1. RbZn2Sb2 [I4/mmm]: DFT-PBEsol energy of formation -0.23 eV/atom
2. PbO [Pmn21]: r2SCAN+rVV10 bulk modulus 27 GPa; vs measured: PbO (phase not stated): bulk modulus 23.1 GPa